First-principles data

When a MoIr₅(111) slab [#65] is calculated with r2SCAN, the vacuum work function is 4.92 eV.
When a SrPd₂As₂(105) slab [#139] is calculated with r²SCAN+rVV10, the vacuum work function is 3.36 eV.